First-principles data

When a sheet of Ca2CdI6 [P-31m] (1 layer) is calculated with HSE06+D3, the mean nearest-neighbour distance is 3.053 Å, the separation of the outermost nuclei along the surface normal is 3.504 Å and the lattice constant a is 7.682 Å.
We ran M05 on the point defect Al<sub>i</sub><sup>0</sup> in monoclinic InAlS<sub>3</sub> [C2/m] (simulation box of 30 atoms) (remark: doubtful: a hybrid seldom loses a moment, so this one has probably kept a false state from its start) and found that its calculated widest DOS gap near the Fermi level E<sub>F</sub> is 1.438 eV, its calculated electronic gap between occupied and empty levels is 0.000 eV, its M<sub>tot</sub> per cell is 0.000 μ_B and its maximum site-projected spin moment is 0.000 μ_B.
When tetragonal Zr<sub>8</sub>Si [I4/mmm] is calculated with MACE-MPA-0 (machine-learned potential) (remark: doubtful: it relaxed to a cell whose proportions differ from the given one's by over 8%), the C<sub>44</sub> is 51.16 GPa, the Γ-point frequency of the computational cell's topmost phonon branch is 251.1 1/cm, the ν<sub>H</sub> is 0.376, the longitudinal wave velocity of the polycrystalline aggregate is 4.483 km/s, the transverse acoustic velocity v<sub>T</sub> in polycrystalline form is 2.002 km/s and the θ<sub>D</sub> from elastic constants is 241.0 K.
When a (11-20)-oriented trigonal In<sub>3</sub>AlN<sub>3</sub>P surface [P3m1] (thickness t = 5.3 Å) is calculated with HSE12 (remark: doubtful: this k-mesh is coarse for a metal), the ionization energy is 5.7 eV.
When a (1 1 0)-oriented tetragonal Zr<sub>5</sub>Fe<sub>4</sub>Co surface [P4/mmm] (thickness t = 8.8 Å) is calculated with r2SCAN, the surface formation energy is 1.9 J/m².
We ran r²SCAN+rVV10 on monoclinic TaCo<sub>2</sub>Te<sub>3</sub> [P2<sub>1</sub>/m] and found that its density of states within about 0.4 eV of the Fermi energy is 0.439 states/eV per atom, its spin polarization near E<sub>F</sub> is -44.78 % and its maximum site-projected spin moment is 1.596 μ_B.
When the point defect Re<sub>Zn</sub> in ZnTe (site fraction 1/16) is calculated with PBEsol, the M<sub>tot</sub> per cell is 1 μ_B and the maximum site-projected spin moment is 0.468 μ_B.
We ran PBEsol on the point defect Gd<sub>Ti</sub> in cubic SrTiO<sub>3</sub> [Pm-3m] (12.5% Gd-doped) (remark: doubtful) and found that its calculated widest DOS gap near the Fermi level E<sub>F</sub> is 1.670 eV. When undoped SrTiO3 (Pm-3m) is measured, the band gap is 3.2 eV (bulk).
When the (110) surface of Y4ScS4 [I4/m] (11.9 Å film) is calculated with r²SCAN+SOC, the density of states within about 0.2 eV of the Fermi energy is 0.680 states/eV per atom.
We ran r2SCAN on orthorhombic V<sub>5</sub>Ru<sub>3</sub> [Cmmm] and found that its formation energy per atom is -0.4 eV/atom.
When wolframite-type MgMoO<sub>4</sub> is calculated with r²SCAN+rVV10, the formation energy per atom is -2.5 eV/atom. Experiment gives MgMoO4 (C2/m) a formation enthalpy of -329.9 kcal/mol, or -2.384 eV/atom (298 K).
We ran r2SCAN on a (0 0 1)-oriented orthorhombic MgV<sub>5</sub>Ru<sub>6</sub> surface [Immm] (thickness t = 6.3 Å) and found that its work function φ is 4.9 eV.
We ran HSEsol on the (110) surface of FeCoSb4 [P2/m] (8.4 Å film) and found that its net magnetic moment μ is 0.5 μB/atom.
When the point defect Al<sub>Zn</sub> in tetragonal Pd<sub>9</sub>CuZn<sub>2</sub> [P4/mmm] (site fraction 1/8) is calculated with r²SCAN-L, the density of states within about 0.4 eV of the Fermi energy is 0.837 states/eV per atom.
We ran HSEsol+SOC on a thin film exposing the (100) face of CaAu<sub>2</sub>GaAl (about 8 Å thick, with magnesium in place of the outermost aluminum) and found that its calculated energy gap is 0.0 eV.
We ran evGW0@r²SCAN on CaYO2Cl [C2/m] and found that its calculated widest DOS gap near the Fermi level E<sub>F</sub> is 6.001 eV and its calculated electronic gap between occupied and empty levels is 6.001 eV.
When a (1 1 0)-oriented cubic LiZrRhPb surface [F-43m] (thickness t = 13.7 Å) is calculated with r2SCAN, the surface formation energy is 1.5 J/m².
We ran HSE12s on a (1 0 0)-oriented tetragonal KNaLaNbO<sub>5</sub> surface [P4/nmm] (thickness t = 11.5 Å) and found that its calculated energy gap is 4.3 eV.
We ran HSE06 on tetragonal Ca<sub>2</sub>AgGa<sub>6</sub>Sn [P-4m2] and found that its density of states within about 0.4 eV of the Fermi energy is 0.192 states/eV per atom.
When hexagonal Zr<sub>5</sub>Pb<sub>3</sub> [P6<sub>3</sub>/mcm] is calculated with WC, the density of states within about 0.4 eV of the Fermi energy is 0.736 states/eV per atom.
We ran HISS on the (100) surface of Na5InS4 [P21/m] (13.4 Å film) and found that its calculated energy gap is 3.3 eV.
We ran PBEsol on a (0 0 1)-oriented orthorhombic Nb<sub>3</sub>Ru surface [Cmcm] (thickness t = 9.0 Å) and found that its work function φ is 4.5 eV.
When Fe substituting for Ru in Ca2RuNiGe2 [P-4m2] (1 in 4) is calculated with AM05 (remark: doubtful: it includes the strain energy of another functional's geometry), the substitution energy E<sub>sub</sub> is 0.5 eV.
When a neutral Sc vacancy (site 1 of 4) in Sc4In2AlN7 [Cm] (42-atom cell) is calculated with r2SCAN (remark: doubtful: the moment doesn't fit the electron count, so bands are partly filled on this k-mesh), the M<sub>tot</sub> per cell is 2.151 μ_B and the maximum site-projected spin moment is 0.561 μ_B.
When monoclinic W<sub>2</sub>SnS<sub>5</sub>Te [Cm] is calculated with r²SCAN+rVV10, the formation energy per atom is -0.5 eV/atom.
When the point defect Sn<sub>As</sub> in trigonal UCu<sub>2</sub>As<sub>2</sub> [P-3m1] (site fraction 1/18) is calculated with rVV10 (remark: doubtful: it includes the strain energy of another functional's geometry), the substitution energy E<sub>sub</sub> is 1.7 eV.
We ran r²SCAN-L on the (110) surface of VIr3In2 [P4/mmm] (8.2 Å film) and found that its density of states within about 0.2 eV of the Fermi energy is 0.701 states/eV per atom.
When a (1 0 0)-oriented tetragonal ZrTiCu surface [I4mm] (thickness t = 9.2 Å) is calculated with PBEsol, the surface formation energy is 2.2 J/m².
We ran r2SCAN on a (0 0 1)-oriented orthorhombic Ti<sub>2</sub>Pt<sub>3</sub> surface [Cmcm] (thickness t = 6.9 Å) and found that its surface formation energy is 1.6 J/m².
When a freestanding sheet of rhombohedral MoSSe [R3m] (1L) is calculated with r²SCAN+D3(BJ), the average electron effective mass is 0.48 m_e.
We ran WC on a thin film exposing the (0001) face of La<sub>2</sub>Pd<sub>6</sub>P (about 11 Å thick, orientation given in the ordered crystal's axes, with copper in place of the outermost palladium) and found that its work function φ is 3.6 eV.
When the (10-11) surface of MgZn2N2 [P-3m1] (12.8 Å film) is calculated with r²SCAN+D3(BJ), the surface formation energy is 1.4 J/m².